[DFT (r2SCAN)] CaMgSnF6 in P312: bulk elastic modulus = 64 GPa
[DFT (r2SCAN)] B₃FeTi in Cmcm: bulk elastic modulus = 238 GPa
[DFT (r2SCAN)] Ca₂PdSn₃ in Cm: bulk elastic modulus = 57 GPa
[DFT (r2SCAN)] Y3AgSn3 in C2/m: bulk elastic modulus = 72 GPa
[DFT (r2SCAN)] Ga₄HfNi₂Sc in Amm2: bulk elastic modulus = 137 GPa
[DFT (r2SCAN)] BNaO₂ in R-3c: bulk elastic modulus = 54 GPa
[DFT (r2SCAN)] CaCo₄Ga₂Y₂ in C2/m: bulk elastic modulus = 85 GPa
[DFT (r2SCAN)] AlCo₂Hf₂Ir₂Zn in P-4m2: bulk elastic modulus = 191 GPa
[DFT (r2SCAN)] Ca2VN3 in Cmc21: bulk elastic modulus = 109 GPa
[DFT (r2SCAN)] Ca₃IrO₆Sr in C2: bulk elastic modulus = 116 GPa
[r2SCAN+rVV10] PdSSe in P2₁2₁2₁: bulk elastic modulus = 49 GPa
[DFT (r2SCAN)] N₃PV in Amm2: bulk elastic modulus = 201 GPa
[DFT (r2SCAN)] Cu₂MgZn in Fm-3m: bulk elastic modulus = 102 GPa
[r2SCAN+rVV10] C₄H₁₄F₅N₂Sc in Ibam: bulk elastic modulus = 34 GPa
[DFT (r2SCAN)] Fr3Ca2H7 in I4/mmm: bulk elastic modulus = 18 GPa
[DFT (r2SCAN)] Cu₂Ni₄Y₃ in C2/m: bulk elastic modulus = 107 GPa
[DFT (r2SCAN)] CuMnZr₂ in P4/mmm: bulk elastic modulus = 101 GPa
[DFT (r2SCAN)] CsCl-type AlPd: bulk elastic modulus = 172 GPa
[r2SCAN+rVV10] AgBi₂Y in P4/nmm: bulk elastic modulus = 66 GPa
[DFT (r2SCAN)] AsNa₃ in P6₃/mmc: bulk elastic modulus = 25 GPa [observed: bulk modulus 24.5 GPa (α)]
[DFT (r2SCAN)] CaAuSi in P-6m2: bulk elastic modulus = 69 GPa
[DFT (r2SCAN)] Pd₆ScTa in P4/mmm: bulk elastic modulus = 191 GPa
[DFT (r2SCAN)] CdMgO₂ in R-3m: bulk elastic modulus = 154 GPa
[DFT (r2SCAN)] PPtSr in P2₁3: bulk elastic modulus = 95 GPa
[DFT (r2SCAN)] Ge₅La₃ in Fdd2: bulk elastic modulus = 69 GPa
[r2SCAN+rVV10] EuGeKS₄ in P2₁: bulk elastic modulus = 24 GPa
[DFT (r2SCAN)] Al₈Mg₃ in C2/m: bulk elastic modulus = 72 GPa
[r2SCAN+U] F₆MgNi in R-3: bulk elastic modulus = 46 GPa
[DFT (r2SCAN)] AlCu₄Y₅ in P4/mmm: bulk elastic modulus = 72 GPa
[DFT (r2SCAN)] AsRh₂Sb in Pmn2₁: bulk elastic modulus = 159 GPa
[DFT (r2SCAN)] ZrPd3Au2 in Cmmm: bulk elastic modulus = 170 GPa
[DFT (r2SCAN)] AgGa₂SrZn in I-4m2: bulk elastic modulus = 61 GPa